Formula & System & Functional & Remark & Result \\
\hline
otherwise H-terminated Ge(001)-(2×1) & reaction SiCl4(g) → SiCl3* + Cl* (dissociative adsorption) at the two atoms of one dimer (bare Ge and bare Ge), surface cell area 2.56 nm² & r²SCAN+rVV10 & this method missed its lab check on barriers & E_a from the adsorbed state 0.50 eV; apparent barrier referenced to separated reactants 0.07 eV; activation energy for the back reaction 1.86 eV; overall barrier height, largest energy difference between any state and a later, higher one 0.50 eV \\
chlorine-terminated Si(001)-2×1 surface & reaction SiH2(g) + Cl* → SiH2Cl* (insertion in a surface bond) at a surface Ge atom next to Ge, surface cell area 2.36 nm² & HSE06-D3(BJ)//r²SCAN+rVV10 & not checked against measurements; a lower path may exist & E_a from the adsorbed state 0.03 eV; activation energy for the back reaction 1.46 eV \\
Si(111) with one H bonded to every outermost Si atom & etch step (*Si)Si(OH)3 + HF(g) → *SiH + SiF(OH)3(g) (HF breaking the last Si-Si back bond; once the site has reacted with 2 H2O), surface unit cell of 1.15 nm² & HSE06-D3(BJ)//r²SCAN+rVV10 & r2SCAN+rVV10 missed its lab check on barriers & E_a from the adsorbed state 1.83 eV; energy of the TS referenced to the separated reactants 1.32 eV; reverse barrier from the adsorbed products 3.39 eV \\
clean Mo(110) surface & reaction [C5H7O2]* + Mo(C6H6)2 → [C5H7O2]Mo(C6H6)* + C6H6 at a full inhibitor layer of acetylacetone (enol) (bound by Hacac → C5H7O2* + ½ H2; 3.3 per nm²), 1.54 nm² surface unit cell & r²SCAN+rVV10 & not checked against measurements; from a constrained structure, not a true saddle; the true top may be higher & activation barrier relative to the adsorbed state 1.64 eV \\
amorphous Al2O3 with 7.2 OH per 100 Å² of surface & reaction C2H5S* → C2H4 + S* + H* at a full inhibitor layer of ethanethiol (bound by EtSH + OH* → C2H5S* + H2O; 4.5 per nm²), 1.11 nm² surface unit cell & r²SCAN+rVV10 & this method missed its lab check on layers' densities and losses; one patch of a glass that a learned potential made; the slab has a lower form & ΔE‡ 2.29 eV; ΔE_rxn to the adsorbed products 1.87 eV; reaction energy with products at infinite separation 2.05 eV; byproduct desorption energy, E_des 0.18 eV \\
4H-SiC(000-1):H surface & reaction SiH2Cl2(g) + H* → SiH2Cl* + HCl(g) (exchange with a surface group; the two bonds swap partners) at a surface C atom, 0.98 nm² surface cell & RPBE//r²SCAN+rVV10 & not checked against measurements & activation energy E_a measured from the adsorbed state 3.07 eV; E(TS) − E(separated reactants) 3.21 eV; reverse barrier from the adsorbed products 2.20 eV; largest energy rise from any state to any later state along the reaction coordinate, including product desorption 3.21 eV \\
α-cristobalite SiO2(101) surface with 4.9 OCH3 groups per nm² & reaction BuSH → SBu* + H* (by S-H scission, opening one of the surface's Si-O bonds; BuSH = butanethiol), 1.63 nm² surface unit cell & r²SCAN+rVV10 & this method missed its lab check on barriers & activation barrier relative to the adsorbed state 1.92 eV; transition-state energy referenced to the reactants at infinite separation 1.42 eV \\
clean Al(111) surface & etch step HCl(g) → Cl (on 1 Al) + H (on 3 Al) (HCl breaking its H-Cl bond), surface unit cell of 1.10 nm² & r²SCAN+rVV10 & not checked against measurements & E_a from the adsorbed state 0.24 eV; energy of the TS referenced to the separated reactants 0.06 eV; energy barrier for the back reaction 1.21 eV \\
a-Si3N4 with 4.3 NH2/nm² and 4.3 NH/nm² & reaction N-[C3H7Cl2Si]* + MoCl5 → N-MoCl4* + [C3H7Cl2Si]Cl at a full inhibitor layer of trichloro(propyl)silane (bound by Si(nPr)Cl3 + H* → SiC3H7Cl2* + HCl; 2.6 per nm²), 1.16 nm² surface unit cell & HSE06-D3(BJ)//r²SCAN+rVV10 & not checked against measurements; from a constrained structure, not a true saddle; its edge-sharing tetrahedra may be unusually reactive; its electronic state is in doubt; one patch of a glass that a learned potential made; the slab has a lower form & activation barrier relative to the adsorbed state 3.55 eV \\
bare amorphous HfO2 & ligand transfer O* + TiF4 → O-TiF3* + F*, which hands F to a top Hf atom (originally bonded to 5 O), 1.19 nm² cell & HSE06-D3(BJ)//r²SCAN+rVV10 & not checked against measurements; a higher saddle may lie on the way; a ligand has nearly transferred in the adsorbed state; one patch of a glass that a learned potential made & E_a from the adsorbed state 0.93 eV \\
Cu(111) bearing 1.1 terrace F per nm² & etch step *Cu + *F → CuF(g) (the Cu is an adatom, and takes F from the terrace), surface unit cell of 0.88 nm² & r²SCAN+rVV10 & not checked against measurements & E_act 0.16 eV; reverse barrier from the adsorbed products 0.18 eV; maximum energy climb along the path through desorption, from any state to a later one 2.90 eV \\
H-covered Si(001)-2×1, with one Sb atom in the nearest like top site that isn't bonded to the site & reaction H* + H* → H2(g) (recombinative desorption) at neighbouring atoms of two dimers in one row (Si-H and Si-H), no H on Sb, 2.36 nm² cell & rev-vdW-DF2//r²SCAN+rVV10 & r2SCAN+rVV10 missed its lab check on barriers & E_act 2.09 eV; reverse barrier from the adsorbed products -0.07 eV; overall barrier height, largest energy difference between any state and a later, higher one, counting desorption 2.24 eV \\
borophosphosilicate glass with three B and two P to 14 Si (modelled as Si28B6P4O75) & reaction B-O + H2 → B-H + H-O of one molecule with one B-O bond, at the bond with the lowest transition state found & PBE0-D3(BJ) on r²SCAN+rVV10 geometries & barely checked against measurements; the glass is a bond-switching model; probably about 0.2 eV too low, to judge by coupled cluster on molecules; the attacked bond doesn't fully break & barrier height from the molecule's lowest-energy configuration adjacent to the bond 0.69 eV \\
amorphous WO3 with 4.1 OH per nm² (a model of tungsten's native oxide) & reaction O-H* + MoCp2H2 → O-MoH2(C5H5)* + CpH (MoCp2H2 = bis(cyclopentadienyl)dihydridomolybdenum), 1.46 nm² cell & rev-vdW-DF2//r²SCAN+rVV10 & r2SCAN+rVV10 missed its lab check on barriers; one patch of a glass that a learned potential made & activation barrier relative to the adsorbed state 0.90 eV; transition-state energy referenced to the reactants at infinite separation -0.32 eV \\
amorphous TiO2 with 4.1 OH per 100 Å² of surface & reaction BuPO3H2* → BuPO3H2 at a full inhibitor layer of butylphosphonic acid (bound by BuPO3H2 + OH* → PC4H10O3* + H2O; 3.4 per nm²), 1.46 nm² surface unit cell & optB88-vdW//r²SCAN+rVV10 & r2SCAN+rVV10 missed its lab check on layers' densities and losses; from a constrained structure, not a true saddle; one patch of a glass that a learned potential made & ΔE‡ 0.04 eV \\
clean TiN (100) facet & reaction GaCl3 → GaCl2* + Cl*, 1.16 nm² surface unit cell & r²SCAN+rVV10 & this method missed its lab check on barriers; a higher saddle may lie on the way; other bonds change too; the adsorbed molecule has a nearly broken bond; the saddle may be that of another motion & activation barrier relative to the adsorbed state 0.36 eV \\